DFT results

Within DFT (r2SCAN), rhombohedral scandium iron germanide (ScFe₆Ge₄) [R3̄m] is found to have an E_f of -0.23 eV per atom.
Within DFT (r2SCAN), monoclinic Ba₅Si₈O₂₁ [Cc] is found to have an E_f of -3.19 eV per atom.
trigonal Hf₆ON₂ [P3̄1m] was studied in DFT (r2SCAN), where its E_f equals -1.56 eV per atom.
Within DFT (r2SCAN), monoclinic Zr₄C₂O [C2/m] is found to have an E_f of -1.43 eV per atom.
Within DFT (r2SCAN), rhombohedral barium zinc oxide (Ba₃ZnO₄) [R3̄c] is found to have an E_f of -2.51 eV per atom.
Within DFT-PBEsol, tetragonal MgTiIn₂ intermetallic [P4/mmm] is found to have an E_f of -0.17 eV per atom.
tetragonal hafnium nickel phosphide (Hf₄NiP) [I422] was studied in DFT (r2SCAN), where its E_f equals -0.72 eV per atom.
Within DFT (r2SCAN), tetragonal FePt₂ intermetallic [I4/mmm] is found to have an E_f of -0.31 eV per atom.
rhombohedral Dy₂FeCo₃ intermetallic [R3̄m] was studied in DFT (r2SCAN), where its E_f equals -0.14 eV per atom.
Within DFT (r2SCAN), hexagonal LuPdAl intermetallic [P6̄2m] is found to have an E_f of -0.90 eV per atom.
hexagonal scandium tin phosphide (Sc₂SnP) [P6₃/mmc] was studied in DFT (r2SCAN), where its E_f equals -1.18 eV per atom.
Within DFT (r2SCAN), CsDyZnTe3 [Cmcm] is found to have an E_f of -1.32 eV per atom.